First-principles data

1. intermetallic Zr2TiZn3 (P4/mmm, no. 123), (101) face, 6.1 Å film: r2SCAN WF 3.78 eV
2. selenium (Se), (001) slab, about 11 Å thick: rev-vdW-DF2 WF 5.02 eV
3. intermetallic Pt2CuGa (I4/mmm, no. 139), (100) face, 7.9 Å film: HISS+SOC WF 4.95 eV
4. CrIr5 (P4/mmm), (110) surface, 5.7 Å film: r²SCAN+rVV10 WF 5.30 eV
5. barium lanthanum telluride (BaLaTe2) (R-3m, no. 166), (11-20) face, 4.6 Å film: HSE06 WF 2.39 eV
6. intermetallic Ta5W4Zn (P4/mmm, no. 123), (101) face, 6.3 Å film: r²SCAN+SOC WF 4.02 eV
7. Ti2As (Pnma), (001) surface, 12.2 Å film: HSE06 WF 4.07 eV
8. intermetallic TiCu2Ga (Fm-3m, no. 225), (110) face, 4.2 Å film: r2SCAN WF 4.37 eV